Simulation summary

compound  space group  case  method  result
ScIn₂GaN₄  R3m  -  mBEEF  volume 11.5 Å³ per atom
Bi₂Sb₂S₃Te₃  R-3m  strained +6.75% in shear between [1-100] and [0001]  r²SCAN+D3(BJ)  mean nearest-neighbor separation 2.878 Å; shortest bond length from Te to its first coordination sphere 2.940 Å; longest Te bond length in the first coordination shell 3.143 Å